Task: estimate the DFT-PBEsol result for AgCaScF6 (space group P3).
Answer: arithmetic mean of the Voigt and Reuss shear moduli 37.80 GPa, Young's modulus (Voigt–Reuss–Hill average) 101.1 GPa, elastic tensor component C11 142.0 GPa, elastic tensor component C12 74.96 GPa and elastic tensor component C13 85.31 GPa

Task: estimate the MACE-MPA-0 (machine-learned potential) result for HfTaNbAl9 (space group Fmm2).
Answer: arithmetic mean of the Voigt and Reuss shear moduli 106.3 GPa, Young's modulus (Voigt–Reuss–Hill average) 256.3 GPa, νH 0.206, longitudinal acoustic velocity (polycrystalline average) 6.863 km s⁻¹, transverse sound velocity vt of the polycrystalline aggregate 4.177 km s⁻¹ and θD^el 547.5 K

Q: What does SevenNet-0 (machine-learned potential) give for SrPt3Ag2 (space group P6/mmm)?
A: The arithmetic mean of the Voigt and Reuss shear moduli is 44.71 GPa, the Young's modulus (Voigt–Reuss–Hill average) is 120.1 GPa, the elastic tensor component C11 is 192.1 GPa, the elastic tensor component C12 is 92.89 GPa, the elastic tensor component C13 is 88.05 GPa and the elastic tensor component C33 is 230.6 GPa.

Task: estimate the EAM (force field) result for PtAl6 (space group C2/m).
Answer: arithmetic mean of the Voigt and Reuss shear moduli 40.45 GPa, Young's modulus (Voigt–Reuss–Hill average) 106.8 GPa, νH 0.321, longitudinal acoustic velocity (polycrystalline average) 5.345 km s⁻¹, transverse sound velocity vt of the polycrystalline aggregate 2.746 km s⁻¹ and θD^el 365.0 K

Q: What does MACE-MPA-0 (machine-learned potential) give for Sr2Co3Ge (space group R-3m)?
A: The arithmetic mean of the Voigt and Reuss shear moduli is 28.55 GPa, the Young's modulus (Voigt–Reuss–Hill average) is 75.83 GPa, the elastic tensor component C11 is 132.4 GPa, the elastic tensor component C12 is 59.02 GPa, the elastic tensor component C13 is 52.28 GPa and the elastic tensor component C33 is 86.95 GPa.

Task: estimate the SevenNet-0 (machine-learned potential) result for LiAgGeO3 (space group P212121).
Answer: arithmetic mean of the Voigt and Reuss shear moduli 23.24 GPa, Young's modulus (Voigt–Reuss–Hill average) 61.99 GPa, highest Γ-point phonon frequency of the simulation cell 750.4 cm⁻¹, νH 0.334, longitudinal acoustic velocity (polycrystalline average) 4.315 km s⁻¹ and transverse sound velocity vt of the polycrystalline aggregate 2.155 km s⁻¹

Task: estimate the MACE-MPA-0 (machine-learned potential) result for RuAl5 (space group Pmmm).
Answer: arithmetic mean of the Voigt and Reuss shear moduli 51.99 GPa, Young's modulus (Voigt–Reuss–Hill average) 136.9 GPa, νH 0.317, longitudinal acoustic velocity (polycrystalline average) 6.685 km s⁻¹, transverse sound velocity vt of the polycrystalline aggregate 3.461 km s⁻¹ and θD^el 467.2 K

Q: What does DFT (LDA) give for Mg2GeSe4 (space group I-42m)?
A: The arithmetic mean of the Voigt and Reuss shear moduli is 10.55 GPa, the Young's modulus (Voigt–Reuss–Hill average) is 28.36 GPa, the elastic tensor component C11 is 45.71 GPa, the elastic tensor component C12 is 19.09 GPa and the elastic tensor component C13 is 27.91 GPa.

Task: estimate the MACE-MPA-0 (machine-learned potential) result for Ba3Pd3Zn3AlSi2 (space group Cm).
Answer: arithmetic mean of the Voigt and Reuss shear moduli 19.11 GPa, Young's modulus (Voigt–Reuss–Hill average) 49.96 GPa, νH 0.307, longitudinal acoustic velocity (polycrystalline average) 3.463 km s⁻¹, transverse sound velocity vt of the polycrystalline aggregate 1.828 km s⁻¹ and θD^el 209.6 K

Q: What does MACE-MPA-0+D3(BJ) (machine-learned potential) give for KNaAu2S2 (space group Amm2)?
A: The arithmetic mean of the Voigt and Reuss shear moduli is 7.67 GPa, the Young's modulus (Voigt–Reuss–Hill average) is 20.58 GPa, the νH is 0.341, the longitudinal acoustic velocity (polycrystalline average) is 2.334 km s⁻¹, the transverse sound velocity vt of the polycrystalline aggregate is 1.147 km s⁻¹ and the θD^el is 131.7 K.

Q: What does MACE-MPA-0 (machine-learned potential) give for SrHfSb (space group I4/mmm)?
A: The arithmetic mean of the Voigt and Reuss shear moduli is 24.70 GPa, the Young's modulus (Voigt–Reuss–Hill average) is 63.63 GPa, the elastic tensor component C11 is 79.02 GPa, the elastic tensor component C12 is 53.90 GPa, the elastic tensor component C13 is 33.25 GPa and the elastic tensor component C33 is 62.50 GPa.

Task: estimate the DFT-PBEsol result for Sn3Pb2SeTe4 (space group C2/m).
Answer: arithmetic mean of the Voigt and Reuss shear moduli 28.63 GPa, Young's modulus (Voigt–Reuss–Hill average) 71.44 GPa, ΔH_mix relative to Pb5SeTe4 (C2/m) and Sn5SeTe4 (C2/m) 3.316 meV per atom, νH 0.248, longitudinal acoustic velocity (polycrystalline average) 3.422 km s⁻¹ and transverse sound velocity vt of the polycrystalline aggregate 1.981 km s⁻¹

Task: estimate the SevenNet-l3i5 (machine-learned potential) result for Hf2Rh (space group P-3m1).
Answer: arithmetic mean of the Voigt and Reuss shear moduli 12.42 GPa, Young's modulus (Voigt–Reuss–Hill average) 35.84 GPa, elastic tensor component C11 136.0 GPa, elastic tensor component C12 118.8 GPa, elastic tensor component C13 83.89 GPa and elastic tensor component C33 121.3 GPa

Q: What does MACE-MPA-0 (machine-learned potential) give for CaAgCdSi2 (space group I-4m2)?
A: The arithmetic mean of the Voigt and Reuss shear moduli is 29.42 GPa, the Young's modulus (Voigt–Reuss–Hill average) is 77.17 GPa, the elastic tensor component C11 is 113.6 GPa, the elastic tensor component C12 is 31.79 GPa, the elastic tensor component C13 is 50.79 GPa and the elastic tensor component C33 is 125.8 GPa.

Task: estimate the DFT-r2SCAN result for BaMg2O3 (space group Immm).
Answer: arithmetic mean of the Voigt and Reuss shear moduli 69.09 GPa, Young's modulus (Voigt–Reuss–Hill average) 173.6 GPa, νH 0.256, longitudinal acoustic velocity (polycrystalline average) 6.550 km s⁻¹ and transverse sound velocity vt of the polycrystalline aggregate 3.749 km s⁻¹

Task: estimate the PET-MAD-S 1.6 (machine-learned potential) result for In4Al2N5P (space group P3m1).
Answer: arithmetic mean of the Voigt and Reuss shear moduli 53.82 GPa, Young's modulus (Voigt–Reuss–Hill average) 142.2 GPa, elastic tensor component C11 205.3 GPa, elastic tensor component C12 95.44 GPa, elastic tensor component C13 87.42 GPa and elastic tensor component C33 244.1 GPa

Task: estimate the PET-OMAD-S (machine-learned potential) result for Zn5S3SeTe (space group Imm2).
Answer: arithmetic mean of the Voigt and Reuss shear moduli 29.91 GPa, Young's modulus (Voigt–Reuss–Hill average) 77.99 GPa, νH 0.304, longitudinal acoustic velocity (polycrystalline average) 4.667 km s⁻¹, transverse sound velocity vt of the polycrystalline aggregate 2.477 km s⁻¹ and θD^el 296.6 K

Q: What does PET-OMat-S (machine-learned potential) give for NiPtAl2 (space group Fm-3m)?
A: The arithmetic mean of the Voigt and Reuss shear moduli is 42.49 GPa, the Young's modulus (Voigt–Reuss–Hill average) is 117.7 GPa, the elastic tensor component C11 is 188.1 GPa, the elastic tensor component C12 is 162.4 GPa, the elastic tensor component C44 is 89.15 GPa and the νH is 0.385.

Task: estimate the PET-OMAD-S (machine-learned potential) result for RbRhSe2 (space group R3m).
Answer: arithmetic mean of the Voigt and Reuss shear moduli 28.36 GPa, Young's modulus (Voigt–Reuss–Hill average) 73.14 GPa, elastic tensor component C11 106.7 GPa, elastic tensor component C12 43.60 GPa, elastic tensor component C13 36.13 GPa and elastic tensor component C33 82.49 GPa

Task: estimate the PET-OMat-S+D3(BJ) (machine-learned potential) result for As4Se3SBr4 (space group Cm).
Answer: arithmetic mean of the Voigt and Reuss shear moduli 8.78 GPa, Young's modulus (Voigt–Reuss–Hill average) 23.28 GPa, highest Γ-point phonon frequency of the simulation cell 303.7 cm⁻¹, ΔH_mix relative to AsSeBr (P21/m) and AsSBr (P21/m) 1.446 meV per atom and νH 0.325

Task: estimate the PET-MAD-S 1.6 (machine-learned potential) result for Li5CuO2Te (space group P4/mmm).
Answer: arithmetic mean of the Voigt and Reuss shear moduli 21.82 GPa, Young's modulus (Voigt–Reuss–Hill average) 56.46 GPa, elastic tensor component C11 81.34 GPa, elastic tensor component C12 17.80 GPa, elastic tensor component C13 35.66 GPa and elastic tensor component C33 69.60 GPa

Q: What does PET-OMat-S (machine-learned potential) give for Zr2WTi3 (space group R-3m)?
A: The arithmetic mean of the Voigt and Reuss shear moduli is 24.79 GPa, the Young's modulus (Voigt–Reuss–Hill average) is 69.23 GPa, the elastic tensor component C11 is 146.8 GPa, the elastic tensor component C12 is 97.18 GPa, the elastic tensor component C13 is 84.30 GPa and the elastic tensor component C33 is 181.0 GPa.

Task: estimate the MACE-MPA-0 (machine-learned potential) result for Ti5Co (space group Cmmm).
Answer: arithmetic mean of the Voigt and Reuss shear moduli 42.07 GPa, Young's modulus (Voigt–Reuss–Hill average) 113.3 GPa, νH 0.346, longitudinal acoustic velocity (polycrystalline average) 5.794 km s⁻¹, transverse sound velocity vt of the polycrystalline aggregate 2.810 km s⁻¹ and θD^el 377.1 K

Q: What does DFT-PBEsol give for MgV2O6 (space group C2/m)?
A: The arithmetic mean of the Voigt and Reuss shear moduli is 27.10 GPa, the Young's modulus (Voigt–Reuss–Hill average) is 65.92 GPa, the νH is 0.216, the longitudinal acoustic velocity (polycrystalline average) is 4.902 km s⁻¹ and the transverse sound velocity vt of the polycrystalline aggregate is 2.949 km s⁻¹.

Q: What does MACE-MPA-0 (machine-learned potential) give for Nb2Co3Ni3 (space group C222)?
A: The arithmetic mean of the Voigt and Reuss shear moduli is 102.7 GPa, the Young's modulus (Voigt–Reuss–Hill average) is 267.0 GPa, the highest Γ-point phonon frequency of the simulation cell is 237.3 cm⁻¹, the ΔH_mix relative to NbCo3 (I4/mmm) and NbNi3 (I4/mmm) is -1.340 meV per atom, the νH is 0.300 and the longitudinal acoustic velocity (polycrystalline average) is 6.333 km s⁻¹.

Q: What does SevenNet-0 (machine-learned potential) give for MgY2HfO6 (space group R3)?
A: The arithmetic mean of the Voigt and Reuss shear moduli is 60.44 GPa, the Young's modulus (Voigt–Reuss–Hill average) is 156.1 GPa, the elastic tensor component C11 is 245.8 GPa, the elastic tensor component C12 is 120.4 GPa, the elastic tensor component C13 is 72.54 GPa and the elastic tensor component C33 is 151.3 GPa.

Task: estimate the PET-OMat-S (machine-learned potential) result for LaHfCu2 (space group P4/mmm).
Answer: arithmetic mean of the Voigt and Reuss shear moduli 26.08 GPa, Young's modulus (Voigt–Reuss–Hill average) 70.31 GPa, elastic tensor component C11 99.20 GPa, elastic tensor component C12 64.88 GPa, elastic tensor component C13 61.81 GPa and elastic tensor component C33 120.7 GPa

Q: What does DFT-PBEsol give for K4ZnSb2 (space group R-3m)?
A: The arithmetic mean of the Voigt and Reuss shear moduli is 5.81 GPa, the Young's modulus (Voigt–Reuss–Hill average) is 15.25 GPa, the elastic tensor component C11 is 24.51 GPa, the elastic tensor component C12 is 7.80 GPa and the elastic tensor component C13 is 5.83 GPa.

Task: estimate the PET-MAD-S 1.6 (machine-learned potential) result for Sn3Si7 (space group Imm2).
Answer: arithmetic mean of the Voigt and Reuss shear moduli 37.91 GPa, Young's modulus (Voigt–Reuss–Hill average) 96.22 GPa, νH 0.269, empirically estimated Vickers hardness 5.725 GPa, longitudinal acoustic velocity (polycrystalline average) 5.618 km s⁻¹ and transverse sound velocity vt of the polycrystalline aggregate 3.158 km s⁻¹

Task: estimate the SOGGA11 result for CrP2 (space group P63/mmc).
Answer: arithmetic mean of the Voigt and Reuss shear moduli 67.37 GPa, Young's modulus (Voigt–Reuss–Hill average) 173.8 GPa, elastic tensor component C11 175.2 GPa, elastic tensor component C12 96.75 GPa and elastic tensor component C13 83.43 GPa

Task: estimate the PET-OMAD-S (machine-learned potential) result for LiHfRhPb (space group F-43m).
Answer: arithmetic mean of the Voigt and Reuss shear moduli 48.70 GPa, Young's modulus (Voigt–Reuss–Hill average) 129.4 GPa, elastic tensor component C11 163.9 GPa, elastic tensor component C12 106.1 GPa, elastic tensor component C44 69.03 GPa and νH 0.328

Task: estimate the MACE-MPA-0 (machine-learned potential) result for Na2CaCl4 (space group C2/m).
Answer: arithmetic mean of the Voigt and Reuss shear moduli 5.12 GPa, Young's modulus (Voigt–Reuss–Hill average) 13.91 GPa, νH 0.359, longitudinal acoustic velocity (polycrystalline average) 3.429 km s⁻¹, transverse sound velocity vt of the polycrystalline aggregate 1.608 km s⁻¹ and θD^el 179.0 K